DFT results

According to r2SCAN+rVV10, Ti(0001) bonded to LiYF4(112) (scheelite structure) has an interlayer distance at the interface of 1.52 Å.
At the r2SCAN+rVV10 with HSE06 band edges level, a Si3Ge(112) [P-4m2] [diamond structure (110)]/Si(110) [Fd-3m] junction (remark: not checked against measurements) shows a valence-band offset (Si3Ge minus Si) of 0.28 eV and a conduction-band offset (Si3Ge minus Si) of -0.01 eV. Experiment gives the interface of Si with Si0.75Ge0.25 a valence band offset of 180 meV (Si0.75Ge0.25's edge is the higher, film, strained, on unstrained Si (y = 0), error 60 meV, in situ x-ray photoemission) and a conduction band offset of 0 eV (in size, film, strained, on unstrained Si (y = 0), error 60 meV, in situ x-ray photoemission).